Calculations on manganese(III) fluoride (C2/c, no. 15) with r2SCAN+U and HSE06 yield a highest polar LO phonon frequency of 718 cm-1.